First-principles data

- FePtNi [I4mm]: DFT-PBEsol D_calc 13.80 g/cm³, avg. NN distance r_NN 2.521 Å, lattice parameter a 2.648 Å, lattice parameter c 10.63 Å, average Pt-site bond length (12 nearest neighbors) 2.639 Å
- hexagonal Ta2WVP4 [P-6m2, No. 187]: DFT-r2SCAN D_calc 10.08 g/cm³, avg. NN distance r_NN 2.456 Å, lattice parameter a 3.258 Å, lattice parameter c 12.91 Å, average V-site bond length (6 nearest neighbors) 2.406 Å
- cubic Cu2Sb (dicopper antimonide) [Fm-3m, No. 225]: DFT-r2SCAN D_calc 7.588 g/cm³, avg. NN distance r_NN 2.605 Å, lattice parameter a 6.017 Å, average Cu-site bond length (4 nearest neighbors) 2.605 Å [experiment: Cu2Sb (cuprostibite, P4/nmm): density 8.42 g/cm³ (calculated from cell, natural mineral, X-ray)]
- monoclinic CaSc2O4 (calcium scandate) [P2_1/m, No. 11]: DFT-r2SCAN D_calc 3.528 g/cm³, avg. NN distance r_NN 2.115 Å, lattice parameter a 6.091 Å, lattice parameter b 4.090 Å, lattice parameter c 7.508 Å, angle between the a and c axes of the conventional cell 102.5 deg [experiment: CaSc2O4 (Pnma): density 3.89 g/cm³]
- tetragonal MgLaNiSi2 [I-4m2, No. 119]: DFT-r2SCAN D_calc 5.018 g/cm³, avg. NN distance r_NN 2.618 Å, lattice parameter a 4.174 Å, lattice parameter c 10.57 Å, average Ni-site bond length (4 nearest neighbors) 2.531 Å
- tetragonal Mg4RhCu3 [P4/mmm, No. 123]: DFT-r2SCAN D_calc 5.395 g/cm³, avg. NN distance r_NN 2.688 Å, lattice parameter a 4.370 Å, lattice parameter c 6.299 Å, average Rh-site bond length (8 nearest neighbors) 2.684 Å
- cubic V6PtCd [Pm-3, No. 200]: DFT-r2SCAN D_calc 8.977 g/cm³, avg. NN distance r_NN 2.428 Å, lattice parameter a 4.841 Å, average Cd-site bond length (12 nearest neighbors) 2.725 Å
- orthorhombic Ga2BiAsO8 [Cmmm, No. 65]: DFT-r2SCAN D_calc 7.217 g/cm³, avg. NN distance r_NN 1.905 Å, lattice parameter a 6.341 Å, lattice parameter b 6.546 Å, lattice parameter c 6.112 Å, average As-site bond length (6 nearest neighbors) 1.853 Å
- cubic ScZrSi4 [F-43m, No. 216]: DFT-r2SCAN D_calc 4.512 g/cm³, avg. NN distance r_NN 2.673 Å, lattice parameter a 7.152 Å, average Si-site bond length (6 nearest neighbors) 2.529 Å
- monoclinic Sc2InYN4 [Cm, No. 8]: DFT-r2SCAN D_calc 5.764 g/cm³, avg. NN distance r_NN 2.272 Å, lattice parameter a 10.83 Å, lattice parameter b 3.297 Å, lattice parameter c 5.726 Å, angle between the a and c axes of the conventional cell 99.70 deg
- tetragonal LaZn3Ga [I4mm, No. 107]: DFT-r2SCAN D_calc 6.927 g/cm³, avg. NN distance r_NN 2.667 Å, lattice parameter a 4.300 Å, lattice parameter c 10.50 Å, average Ga-site bond length (5 nearest neighbors) 2.552 Å
- triclinic BaCu2SiS3Se [P1, No. 1]: DFT-r2SCAN D_calc 4.212 g/cm³, avg. NN distance r_NN 2.317 Å, lattice parameter a 6.057 Å, lattice parameter b 6.140 Å, lattice parameter c 6.444 Å, average Si-site bond length (4 nearest neighbors) 2.177 Å
- GeC2Si5 [I-4]: DFT-HSE06 D_calc 3.363 g/cm³, avg. NN distance r_NN 2.036 Å, lattice parameter a 4.946 Å, lattice parameter c 9.572 Å, average nearest-neighbor distance around Ge (CN = 4) 2.350 Å, average nearest-neighbor distance around C (CN = 4) 1.939 Å
- trigonal MgBeZn2O4 [P3m1, No. 156]: DFT-r2SCAN D_calc 4.458 g/cm³, avg. NN distance r_NN 1.839 Å, lattice parameter a 3.111 Å, lattice parameter c 10.13 Å, average O-site bond length (4 nearest neighbors) 1.905 Å
- tetragonal MgZnHg2S4 [I-42m, No. 121]: DFT-HSE06 D_calc 5.469 g/cm³, avg. NN distance r_NN 2.423 Å, lattice parameter a 5.740 Å, lattice parameter c 11.41 Å, average Zn-site bond length (4 nearest neighbors) 2.364 Å
- orthorhombic InGa2AlSb4 [Pmm2, No. 25]: DFT-r2SCAN D_calc 5.228 g/cm³, avg. NN distance r_NN 2.689 Å, lattice parameter a 4.416 Å, lattice parameter b 4.420 Å, lattice parameter c 12.50 Å, average Sb-site bond length (4 nearest neighbors) 2.707 Å